According to r2SCAN meta-GGA, zirconium tantalum carbide (ZrTa5C2) (space group P-6m2) has a ρ of 13.56 g/cm^3, a formation energy with respect to competing phases of 173 meV per atom, a crystal binding energy relative to isolated atoms of 7.95 eV/atom and an electronic DOS g(EF) of 0.87 per eV per atom.
At the r2SCAN meta-GGA level, Ti2CaC14S4 (space group P-1) shows a ρ of 2.57 g/cm^3, a formation energy with respect to competing phases of 55 meV per atom, a crystal binding energy relative to isolated atoms of 6.75 eV/atom and an electronic DOS g(EF) of 0.07 per eV per atom.
According to r2SCAN meta-GGA, barium cobalt nitride (BaCo4N2) (space group P-1) has a ρ of 6.65 g/cm^3, a formation energy with respect to competing phases of 98 meV per atom, a crystal binding energy relative to isolated atoms of 4.55 eV/atom and an electronic DOS g(EF) of 0.58 per eV per atom.
At the r2SCAN+rVV10 level, aluminum bismuth phosphide (Al5BiP4) (space group Pm) shows a ρ of 3.61 g/cm^3, a formation energy with respect to competing phases of 51 meV per atom, a crystal binding energy relative to isolated atoms of 4.08 eV/atom and an electronic DOS g(EF) of 0.09 per eV per atom.
At the r2SCAN meta-GGA level, Nb11Tc7O52 (space group P3) shows a ρ of 4.06 g/cm^3, a formation energy with respect to competing phases of 38 meV per atom and a crystal binding energy relative to isolated atoms of 5.91 eV/atom.
According to r2SCAN meta-GGA, zirconium niobium tin silicide (Zr3Nb2Sn2Si) (space group Cmcm) has a ρ of 7.45 g/cm^3, a formation energy with respect to competing phases of 26 meV per atom, a crystal binding energy relative to isolated atoms of 5.76 eV/atom and an electronic DOS g(EF) of 0.59 per eV per atom.
According to r2SCAN+U+rVV10, nickel tin oxide (NiSn2O5) (space group P2_1/m) has a ρ of 6.55 g/cm^3 and a formation energy with respect to competing phases of 110 meV per atom.
At the r2SCAN meta-GGA level, ScGaO (space group R-3) shows a ρ of 5.12 g/cm^3, a formation energy with respect to competing phases of 83 meV per atom, a crystal binding energy relative to isolated atoms of 5.52 eV/atom and an electronic DOS g(EF) of 0.12 per eV per atom.
At the r2SCAN meta-GGA level, lanthanum silver oxide (La3AgO5) (space group I4_132) shows a ρ of 5.84 g/cm^3, a formation energy with respect to competing phases of 102 meV per atom and a crystal binding energy relative to isolated atoms of 6.21 eV/atom.
According to r2SCAN+U, molybdenum oxide (Mo19O48) (space group P2) has a ρ of 3.56 g/cm^3 and a formation energy with respect to competing phases of 45 meV per atom.
According to r2SCAN meta-GGA, nickel copper silicide (Ni2CuSi2) (space group Cmcm) has a ρ of 6.80 g/cm^3, a formation energy with respect to competing phases of 81 meV per atom, a crystal binding energy relative to isolated atoms of 4.81 eV/atom and an electronic DOS g(EF) of 0.35 per eV per atom.
At the r2SCAN+U level, FeCoNiCuO4 (space group Pm) shows a ρ of 5.69 g/cm^3 and a formation energy with respect to competing phases of 45 meV per atom.